compound	space group	theory	formation energy [eV atom⁻¹]
WSbO₅	I4̄m2	r²SCAN+rVV10	-1.8
MoZrAlS₅	R3m	r²SCAN+rVV10	-1.3
BiSc2AlTe5	Pm	r²SCAN+rVV10	-0.9
Ba2Ni2CuN2	C2/c	DFT (PBEsol)	-0.4
In₂Pt₅Ba	P3̄m1	DFT (r2SCAN)	-0.6
TiZr₂N₄	Cmc2₁	DFT (r2SCAN)	-1.7
CaNaAs	P6̄2m	DFT (r2SCAN)	-1.0
SrIn2RuO6	R3	DFT (r2SCAN)	-1.9
Cu3InO3	P2/c	r²SCAN+rVV10	-1.0
Zr3O2	R-3m	DFT (r2SCAN)	-2.1
MnGeO2(BO3)	P-1	r²SCAN+U	-2.2
WHgI₆	P4₂/mcm	r²SCAN+rVV10	0.0